Compound; Symmetry; Functional; Result
AsCaNiO5; P2_12_12_1; r²SCAN+U; nickel site moment 1.08 μ_B
Cu4ScTiZn2; P4/mmm; r2SCAN; "mean Bader basin volume V_Bader of Sc 10.4 Å3; mean Bader basin volume V_Bader of Ti 10.1 Å3; mean Bader basin volume V_Bader of Cu 15.2 Å3; mean Bader basin volume V_Bader of Zn 14.2 Å3"